Compound	Space group	Theory	Result
MnIn$_{2}$O$_{5}$	Pnma	r2SCAN+U	Mn–O nearest-neighbor distance 1.82 Å; In–O nearest-neighbor distance 2.07 Å
La$_{6}$Co$_{13}$Sn	I4/mcm	DFT (r2SCAN)	average Bader charge of La 1.06 e; average Bader charge of Co -0.33 e; average Bader charge of Sn -2.02 e
Sc$_{6}$AgAu$_{5}$	Cmmm	DFT (r2SCAN)	Sc 3d PDOS at E$_{F}$ (states/eV/Sc atom) 0.79; Ag 4d PDOS at E$_{F}$ (states/eV/Ag atom) 0.075; Au 5d PDOS at E$_{F}$ (states/eV/Au atom) 0.086
Gd2Co7-type Pr$_{2}$Ni$_{7}$	-	DFT (r2SCAN)	number of electrons in occupied 5d states per Pr atom 2.6; band center ε_5d − E$_{F}$ of occupied Pr states -2.73 eV; number of electrons in occupied 3d states per Ni atom 8.8; band center ε_3d − E$_{F}$ of occupied Ni states -1.87 eV
Li2PaBr6	P-31m	r2SCAN+rVV10	energy offset ΔE to the next same-spin valence band 2.36 eV; separation of the valence-band edges of the two spin channels 2.37 eV
C$_{14}$H$_{10}$BrN$_{3}$O$_{3}$S	P$\bar{1}$	r2SCAN+rVV10	electron m* at 13° relative to [1$\bar{1}$0] 2.6 m_e; m$_{e}$* at 27° from the (100) plane normal 8.8 m_e; electron mass 2° off the c-axis 37 m_e
Zr3Rh5	Cmmm	DFT (r2SCAN)	Zr 4d PDOS at E$_{F}$ (states/eV/Zr atom) 0.25; Rh 4d PDOS at E$_{F}$ (states/eV/Rh atom) 0.39
LaYAgAl	F$\bar{4}$3m	DFT (r2SCAN)	average atomic basin volume of lanthanum from Bader analysis 24.5 Å³; average atomic basin volume of yttrium from Bader analysis 18.6 Å³; average atomic basin volume of silver from Bader analysis 29.3 Å³; average atomic basin volume of aluminum from Bader analysis 32.8 Å³